Crystal, Space group, System, Theory, Remark, Result
Y4RuNi3, I4/mmm, I4/mmm order with 42% unlike pairs, HSE, -, N(E) within ~0.4 eV of EF 0.484 states/eV per atom
MoMg₃N₃, Cmcm, "+1.6% (001) biaxial strain, out-of-plane dimension fixed", HSE, -, N(E) within ~0.4 eV of EF 0.082 states/eV per atom
Zr3Co8In, P3m1, spins ferromagnetic, GGA-PBEsol, -, N(E) within ~0.4 eV of EF 1.264 states/eV per atom; spin polarization near the Fermi level -23.58 %; largest local magnetic moment (spin contribution) 0.763 Bohr magnetons
AlMo₄W₂Ti, R3m, "R3m-ordered, unlike-pair fraction 50%", GGA-PBEsol, -, N(E) within ~0.4 eV of EF 0.854 states/eV per atom; energy relative to the R3̄m ordering with 100% unlike pairs 14.66 meV/atom
L12 Al₃Pu, -, "+4.5% (001) biaxial strain, out-of-plane dimension fixed", HSE, -, N(E) within ~0.4 eV of EF 0.330 states/eV per atom
AlIrO₄, I4₁md, -, LDA, -, N(E) within ~0.4 eV of EF 0.319 states/eV per atom
TaMo₂WSe₈, P3m1, -, PBEsol+SOC, -, N(E) within ~0.4 eV of EF 0.227 states/eV per atom
AgTi, Imma, -, AM05, -, N(E) within ~0.4 eV of EF 1.458 states/eV per atom; largest local magnetic moment (spin contribution) 0.003 Bohr magnetons
ordered Si₁.₅Sn₀.₅C, P3m1, at p = 12 GPa, r²SCAN, -, N(E) within ~0.4 eV of EF 0.131 states/eV per atom
TiNi, P31m, -, r²SCAN, "doubtful: the average over energy may be far from the value at the Fermi level itself, and can even change the other way", N(E) within ~0.4 eV of EF 0.923 states/eV per atom
Hf4Zn2Cd5, P2/m, -, HISS, -, N(E) within ~0.4 eV of EF 0.581 states/eV per atom
ordered Cd₀.₅Hg₀.₅Se, P4/mmm, -, LDA, -, N(E) within ~0.4 eV of EF 0.419 states/eV per atom
Sn₂Nb, Fddd, at p = 3 GPa, r²SCAN, -, N(E) within ~0.4 eV of EF 0.484 states/eV per atom
Co₂Nb, P6₃/mmc, -, optB88-vdW, -, N(E) within ~0.4 eV of EF 1.509 states/eV per atom; spin polarization near the Fermi level -0.29 %; largest local magnetic moment (spin contribution) 0.031 Bohr magnetons
AgNi3Cu2, P-3m1, -, GGA-PBEsol, -, N(E) within ~0.4 eV of EF 1.259 states/eV per atom; spin polarization near the Fermi level -22.93 %; Hill-averaged shear modulus GH 68.94 GPa; VRH-averaged elastic modulus E 184.0 GPa; c11 302.0 GPa; c12 133.2 GPa
Hf5Ti3Mo6, Pm, -, HSE12s, -, N(E) within ~0.4 eV of EF 0.930 states/eV per atom
HfZrNb2O8, Cm, -, r2SCAN+rVV10, -, N(E) within ~0.4 eV of EF 0.130 states/eV per atom
ordered NbS₀.₅Se₀.₅Te, P3m1, "P3m1-ordered, unlike-pair fraction 8%", r2SCAN+D3(BJ), -, N(E) within ~0.4 eV of EF 0.674 states/eV per atom
Ta₃ZrC₂, C2/m, -, rev-vdW-DF2, -, N(E) within ~0.4 eV of EF 0.519 states/eV per atom
ordered LaCuZn₀.₅Cd₀.₅, P3̄m1, -, GGA-PBEsol, -, N(E) within ~0.4 eV of EF 0.748 states/eV per atom
NbMo3Se2Te6, P3m1, -, LDA, -, N(E) within ~0.4 eV of EF 0.356 states/eV per atom
Zn₃AuPdNi, I4/mmm, -1.5% isotropic strain within the (110) plane, HSE, -, N(E) within ~0.4 eV of EF 0.238 states/eV per atom; E_strain 3.104 meV/atom; mean in-plane stress (negative in compression) -2.375 GPa
Sn5S7, P-3m1, -, LDA, -, N(E) within ~0.4 eV of EF 0.380 states/eV per atom
ordered SnS₁.₂₅Se₀.₅Te₀.₂₅, P3m1, -2.25% uniaxial deformation along [112̄0], rev-vdW-DF2, -, N(E) within ~0.4 eV of EF 0.194 states/eV per atom; E_strain 3.286 meV/atom; uniaxial normal stress (compression negative) -1.906 GPa
PtRhScMg, P4/nmm, -, r²SCAN, -, N(E) within ~0.4 eV of EF 0.345 states/eV per atom
Cu4Co8Sn3Si, R-3m, at 8 GPa, vdW-DF2, "doubtful: the average over energy may be far from the value at the Fermi level itself, and can even change the other way", N(E) within ~0.4 eV of EF 0.929 states/eV per atom
Sn₆Mn, Cmcm, -, WC, -, N(E) within ~0.4 eV of EF 0.623 states/eV per atom; spin polarization near the Fermi level -14.69 %; largest local magnetic moment (spin contribution) 3.132 Bohr magnetons
Pt₄TiS₃Se₇, P3m1, -, v2-sregTM, -, N(E) within ~0.4 eV of EF 0.197 states/eV per atom
Ti₂WCr₃C₆, C2/m, "[010] axis strained by -4.5%, remaining dimensions unchanged", GGA-PBEsol, -, N(E) within ~0.4 eV of EF 0.696 states/eV per atom; largest local magnetic moment (spin contribution) 0.002 Bohr magnetons; E_strain 34.13 meV/atom; uniaxial normal stress (compression negative) -28.82 GPa
Sn₃NbSe₆Te₂, P3m1, -, r2SCAN+D3(BJ), -, N(E) within ~0.4 eV of EF 0.575 states/eV per atom
BiFeTi₃Sc₃Sb, P6̄2m, -, MVS, -, N(E) within ~0.4 eV of EF 0.592 states/eV per atom; spin polarization near the Fermi level 43.49 %; largest local magnetic moment (spin contribution) 2.462 Bohr magnetons
Zr2Pt2Se5Te3, Pm, +1.6% uniaxial strain along [100], r2SCAN+rVV10, -, N(E) within ~0.4 eV of EF 0.229 states/eV per atom; E_strain 1.572 meV/atom; uniaxial normal stress (compression negative) 1.257 GPa